First-principles data

With rev-vdW-DF2, we obtain for GaMe3 adsorbed on bare cubic TaN(100), distorted (coverage 0.65 × 10¹⁴ cm⁻², molecular state) (remark: the thin slab distorts; the surface is metastable, as it has a lower form) a minimum Ga-N distance between adsorbate Ga and surface N of 2.06 Å.